amorphous 1:2:1 indium-gallium-zinc oxide, O atom (bonded to 1 In and 2 Ga at 1.92 to 2.07 Å), quenched structure 8, no defects
functional: LAK on r2SCAN geometries
remark: such values missed their lab check; a learned potential made the glass
oxygen-17 quadrupolar coupling C_Q: 5.00 MHz

wurtzite gallium(III) nitride, defect pair of nitrogen-site phosphorus and nitrogen-site phosphorus, charge 0, Cs symmetry, local vibrational mode: the 2nd highest of 4, in a phonon gap
functional: DFT (r2SCAN)
fractional contribution of the defect's phosphorus atom to the kinetic energy of the mode: 0.52
mode KE fraction on one nearby P: 0.23
squared amplitude of the normalized mass-weighted eigenvector on a Ga atom 2.19 Å from the defect P: 0.12
squared amplitude of the normalized mass-weighted eigenvector on a Ga atom 2.21 Å from the defect P: 0.05
mode KE fraction on one nearby Ga: 0.04
angle of the mode eigenvector to the crystallographic c axis at the defect's phosphorus atom: 44 degrees

rutile stannic oxide, tin-site cobalt, charge -1, spin 2, about D2h symmetry, nucleus: O with 3 Sn at 2.06 to 2.07 Å, 4.65 Å from the atom with the most spin, mean of 2 alike
functional: hybrid DFT (HSE06)
PAW-sphere p spin population of the atom: 0.007 electrons

single Sr atom on freestanding 1T-PtSe2 monolayer with two Se vacancies at nearest sites on opposite faces
functional: RPBE on r2SCAN+rVV10 geometries
remark: not checked against measurements; leaving the opening costs more
energy barrier for passing through the monolayer from the landing site: 1.67 eV

gas-phase conversion of BCl(OH)2 to B(OH)3 via protonolysis by H2O with release of HCl
functional: r2SCAN-D4//ωB97X-D3(BJ)
ΔH_r(T = 298 K): -40.5 kJ/mol

wurtzite Al0.67Sc0.33N(0001) capacitor with short-circuited Mo(110) electrodes, 8 cation planes thick, ordered alloy with zigzag chains of the rarer cation, bcc Mo strained to fit the film, abrupt single-domain model, with 1/3 N removed for each outermost cation at its top interface, polarized toward the top interface
functional: PBEsol with a finer k-mesh on r2SCAN+rVV10 geometries
remark: the same calculation in HSE06 missed its lab check
n-type SBH (polarization away from the interface): 0.84 eV
Schottky barrier for electrons Φ_Bn (P toward the contact): 0.78 eV
p-type Schottky barrier with polarisation pointing away from the interface: 1.98 eV
φ_Bp at the interface where P points from the film into the electrode: 2.04 eV

clean Si-Co-Si trilayer-terminated CoSi2(111), surface Co atom (bonded to 7 Si, and to Ti of the adsorbate; 0.7 Å below the adsorbate-free surface's top heavy atom) beside intact adsorbed Ti(OMe)4, coverage = 0.91/nm2
functional: r2SCAN ΔSCF on r2SCAN+rVV10 geometries
remark: its lab check passed, but had no case like this; its calibration, in a metal, may not carry over
Co 2p3/2 core-level binding energy (CLBE, Fermi-level reference, aligned to one measured peak): 778.85 eV

interstitial oxygen near the interface between amorphous HfO2 and monolayer MoS2, 0.4 Å into the monolayer MoS2 from interface 1, bonded to 3 Hf at charge +1, bonded to 3 Hf at charge -2
functional: HSE06+D3(BJ)
remark: one site in one model; includes a wider rearrangement of the stack; the defect moves or rebonds away from this site; not converged with the cell's size; its depth differs with its charge; this method missed its lab check; includes rebonding
ΔQ (0/-2): 16.7 amu^½ Å

α-cristobalite SiO2(101) with 4.9 single silanols per nm², reaction O-P(NMe2)2* + H2O → O-P(NMe2)(OH)* + HNMe2 (co-reactant's ligand exchange; following O-H* + P(NMe2)3 → O-P(NMe2)2* + HNMe2; the grafted P is bonded to one O of the surface), 1.63 nm² cell
functional: r2SCAN+rVV10
calculated band gap of the thin slab before the reaction step (surface states included): 4.69 eV
calculated gap between the highest occupied and lowest unoccupied levels of the thin slab at the transition state (surface states included): 3.55 eV
calculated energy gap of the reacted thin slab including surface states once any gaseous product has left: 5.13 eV

the aqueous cleavage of the Si-N bond of SiF3-N(SiH3)2 (a cluster model of silicon nitride) by H3PO4, 4 further explicit waters, etchant at 1 mol/L, associative path
functional: ωB97M-V/C-PCM//B3LYP-D4
remark: this method missed its lab check
ΔG(separated reactants → product complex) at 25 °C: -6.0 kJ/mol

anatase-based superlattice with TiO2 and ZrO2 layers parallel to the (001) plane, 5/1 stacking of cation planes, stress-free, space group C2221, ideal anatase axes with a ≤ b
functional: DFT-LDA
remark: the same calculation in PBEsol on the r2SCAN+rVV10 structure missed its lab check
ion-clamped dielectric constant in the a direction: 6.52
high-frequency relative permittivity ε_∞ in the b direction: 6.52
electronic (ion-clamped) permittivity along c: 5.83

beta-gallium(III) oxide, defect pair of a gallium vacancy and oxygen-site nitrogen, 4 O around the Ga site (mean 1.84 Å) and 3 Ga around the O site (mean 1.91 Å), M = 1 μ_B for charge +3, 0 μ_B for charge +2, charge +2 in its metastable form
functional: hybrid DFT (HSE06)
remark: one charge is never the lowest (negative U); the same atoms are lower as another defect; it has rearranged away from the named sites
(+3/+2) thermodynamic transition level above the valence band edge: 1.83 eV
(+3/+2) thermodynamic transition level below the conduction band edge: 2.38 eV

I⁻ binding to [Cr(H2O)6]³⁺ in water to give [CrI(H2O)5]²⁺ and H2O
functional: PBE0-D3(BJ)/SMD//B3LYP-D4 with no outer waters
remark: the same calculation in ωB97M-V/SMD missed its lab check; the method's mean absolute error on like measurements is 10.0 log units
log K for binding at 25 °C: 5.1

gas-phase abstraction from SiBr4 by GeH3 to form SiBr3 and GeH3Br
functional: ωB97M-V//ωB97X-D3(BJ)
remark: this method missed its lab check on activation energies
enthalpy of activation at 298 K (doublet pathway, from separated reactants): 49.0 kJ/mol

HBr adsorbate on 4H-SiC(000-1) with a complete C–H termination layer, 1.02 intact molecules per nm²
functional: HSE06-D3//r2SCAN+rVV10
remark: not checked against measurements
adsorption energy (negative if bound): -0.24 eV

hydroxyl-covered (0001) face of alpha-Al2O3 bearing 15.3 bridged OH groups per square nanometre, C atom (in a molecule with no bond to the surface; bonded to 3 H and C; one of 8 alike) of intact adsorbed Hf(NEt2)4, coverage = 0.73/nm2
functional: HSE06 ΔSCF on r2SCAN+rVV10 geometries
remark: not checked against measurements
core-level C 1s binding-energy shift (relative to C bonded to 3 H and C in gaseous Hf(NEt2)4): -0.78 eV

hexagonal molybdenum phosphide (P-6m2, #187), free-standing 1.13 nm thick (11-20) film, 7 layers of atoms, upper face decorated with ordered hydrogen adatoms (5.6 nm⁻²), J ∥ [0001], T = 300 K
functional: RPBE on rescaled r2SCAN geometries
remark: not checked against measurements; functionals differ widely on its moments
ballistic conductance per width G/W at -0.2 eV relative to the Fermi level: 6.71 G₀/nm
ballistic conductance per width G/W at -0.1 eV relative to the Fermi level: 6.36 G₀/nm
ballistic conductance per width G/W at +0.1 eV relative to the Fermi level: 7.23 G₀/nm
ballistic conductance per width G/W at +0.2 eV relative to the Fermi level: 6.94 G₀/nm

wurtzite aluminum nitride (P63mc, #186), defect pair of aluminum-site silicon and aluminum-site germanium, charge -1, spin 1/2, about Cs symmetry, nucleus: N with 3 Al at 1.83 to 1.87 Å and 1 Ge at 2.03 Å, 2.03 Å from the atom with the most spin, mean of 2 alike
functional: PBEsol on HSE06 geometries
remark: this charge is never the stable one
¹⁴N Fermi contact hyperfine constant: 4.63 MHz
¹⁴N anisotropic hyperfine constant b (A∥ = a + 2b): 1.88 MHz
¹⁴N NQCC: 0.94 MHz
N↑ − N↓ in the atom's Voronoi cell: 0.042 electrons

bare C54-phase TiSi2(001), surface Si atom (bonded to 2 Si and 4 Ti, and to Si of the adsorbate; 0.1 Å above the adsorbate-free surface's top heavy atom; one of 2 alike) beside reacted SiH3Cl (split into SiH3 (on Si and Ti) and Cl (on Ti)), coverage = 0.64/nm2
functional: RPBE ΔSCF on r2SCAN+rVV10 geometries
remark: its lab check passed, but had no case like this; the thin slab distorts; the surface is metastable, as it has a lower form; other products may be lower
Si 2p3/2 core-level binding energy (CLBE, Fermi-level reference, aligned to one measured peak): 99.24 eV
Si 2p3/2 binding energy shift relative to the substrate peak: 0.16 eV

cubic Y2O3 (Ia-3), Al on Y's site next to Zr on Y's site, charge 0, spin 1/2, on the Y site with 6 O at a mean 2.28 Å and the Y site with 6 O at a mean 2.28 Å, about C1 symmetry, nucleus: Y with 6 O at 2.22 to 2.46 Å, 3.79 Å from the atom with the most spin
functional: DD-PBE0 on HSE06 geometries
N↑ − N↓ in the atom's Voronoi cell: 0.186 electrons

non-crystalline In2O3, O atom (bonded to 4 In; 2.76 Å from the defect) at an O vacancy holding one H (charge +1; as H on metal; the missing O was bonded to 4 In; nearest metals In at 2.0 Å, In at 2.4 Å, In at 2.5 Å, In at 2.6 Å and In at 3.4 Å)
functional: LAK on r2SCAN geometries
remark: such values missed their lab check; a learned potential made the glass
oxygen-17 quadrupolar coupling C_Q: 3.60 MHz

the product complex of the gas-phase ligand exchange MoBr4 + SiH2I2 → MoBr3I + SiH2BrI, triplet
functional: ωB97X-D3(BJ)
S_rel (298 K, 1 bar, separated reactants as zero): -158.7 J/(mol K)
sum of Hirshfeld charges on the atoms of the first reactant: -0.05 e
spin density summed over the first reactant's atoms: 1.93

gas-phase ionizing electron–MoF5(NiPr2) collision yielding MoF5 + NiPr2⁺ + 2e (fragment ion rearranged)
functional: B2GP-PLYP-D3(BJ)//ωB97X-D3(BJ)
remark: not checked against measurements
thermodynamic energy threshold E_thr at 0 K: 6.98 eV

the reaction Rh(C2H4)2(Cp)* + O* → Rh(cyclo[CCHCHCHCH])(C2H4)2* + OH* on Rh(100)
functional: optB88-vdW//rev-vdW-DF2
remark: this method puts whole depositions too far uphill; an adsorbate's ring lies on the surface, and has nearly left its metal
reaction energy for separately adsorbed reactants and products: -0.71 eV